| Crystal | System | Functional | Remark | Bader charge of the Ga atom [e] | Total Bader charge of the ligands [e] | Outward displacement of the Ga atom [Å] | Length of the Ga atom's shortest bond to the surface [Å] | Number of the Ga atom's remaining bonds to the surface |
|---|---|---|---|---|---|---|---|---|
| adsorbate-free β-Ga2O3(010) | top Ga atom (originally bonded to 3 O) carrying 3 hfac (the surface has 3 H on its O atoms), A = 1.37 nm² per surface cell | r2SCAN+rVV10 | crowded by its periodic images; the surface is metastable, as it has a lower form | 2.08 | -2.21 | 1.82 | 1.87 | 2 |
| amorphous GaF3 | top Ga atom (originally bonded to 5 F) carrying 1 acac (the surface has 1 F fewer), 1.39 nm² cell | r2SCAN+rVV10 | one site of one small amorphous model | 2.16 | -0.55 | 0.18 | 1.89 | 4 |